DFT results

CoPd3Si8 (cobalt palladium silicide) (space group #47) by GGA-PBEsol -> volume 14.9 Å³ per atom